## hydroxylated α-Al₂O₃(0001), with 5.1 terminal OH and 5.1 bridging OH per nm², reaction O-H* + Si2Cl6 → O-Si(SiCl3)Cl2* + HCl (first ligand exchange; SiCl3 = trichlorosilyl), 1.37 nm² cell
r2SCAN+rVV10 results
calculated E_gap (thin slab, incl. surface states, before reaction): 5.72 eV
calculated electronic gap of the thin slab model with its surface states in the TS structure: 5.35 eV

## Mo1 S2 in P6₃/mmc, 2H polytype, in tension along [10-10], other stresses relaxed
rev-vdW-DF2 results
tensile stress (true) at 15% extension: 20.5 GPa
tensile stress (true) at 17.5% extension: 22.3 GPa
tensile stress (true) at 20% extension: 23.7 GPa
tensile stress (true) at 22.5% extension: 24.7 GPa
tensile stress (true) at 25% extension: 25.4 GPa
tensile stress (true) at 27.5% extension: 25.4 GPa

## layered hexagonal ZnO with Ce donors on 4.17% of the cation sublattice and compensating metal-site vacancies on 4.17% of it, flat layers imposed, stress-free, one quasi-random Zn44Ce2O48 cell
HSE06 on r2SCAN+rVV10 geometries results
remark: this method missed its lab check
calculated band gap E_g (counting any defect levels): 2.78 eV

## wurtzite AlN in P63mc, Ga on Al's site next to interstitial N, charge +1, spin 1, about Cs symmetry, nucleus: Al with 4 N at 1.86 to 1.90 Å, 5.28 Å from the atom with the most spin, mean of 2 alike
r2SCAN on HSE06 geometries results
remark: the isotropic part lacks core polarization
isotropic hyperfine parameter a for ²⁷Al: 5.38 MHz
b(²⁷Al) = (A_∥ − A_iso)/2: 0.52 MHz

## a-Zr₂Al₂O₇, reaction Al-O + H2 → Al-H + H-O of one molecule with one Al-O bond, at one 2.08 Å bond picked as typical, with the attacked Al bonded to 5 O, and the leaving O to 2 Al and 2 Zr at angles of 91°, 94° and 109° to the bond
r2SCAN+rVV10 results
remark: a learned potential made the glass; other bonds change too; a higher saddle may lie on the way
ZPE(TS) − ZPE(free gas) − ZPE(empty glass): 0.19 eV

## cleavage of the Si–N bond in the silicon nitride model cluster Si(NH₂)F₂-NHSiH₃ by aqueous OH⁻ in the presence of N(CH₃)₄⁺, 3 further explicit waters, etchant at 1 mol/L, its parts already together, associative path
r2SCAN-D4/SMD//B3LYP-D4 results
remark: this method missed its lab check
Gibbs free energy of the reactant complex relative to the separated reactants at 25 °C: 23.7 kJ mol⁻¹
G(first intermediate, adduct) − G(separated reactants) at 25 °C: -47.6 kJ mol⁻¹
ΔG(separated reactants → TS2) at 25 °C (H transfer): 1.5 kJ mol⁻¹
relative Gibbs energy of the adduct INT2 (25 °C, separated reactants as zero): 0.1 kJ mol⁻¹
relative free energy of the product complex (PC) at 25 °C, with the sum of the isolated reactants set to zero: -71.3 kJ mol⁻¹

## amorphous oxide with a metal composition of In:Ga:Zn = 5:1:3, O atom (bonded to 2 In and 2 Zn at 1.91 to 2.23 Å) (the higher in coupling of 2 such), defect-free, quenched sample 5
r2SCAN with semicore states results
remark: such values missed their lab check; a learned potential made the glass
NQCC C_Q for ¹⁷O: 1.02 MHz

## Cu diffusion along the Σ5 (001) twist grain boundary in fcc Rh
PBEsol results
remark: the same calculation in r2SCAN missed its lab check; may depend on the cell's width
activation energy in the easiest direction minus the bulk value: -1.87 eV
segregation-corrected activation energy difference, Q_gb + E_seg − Q_bulk (easiest direction): -2.11 eV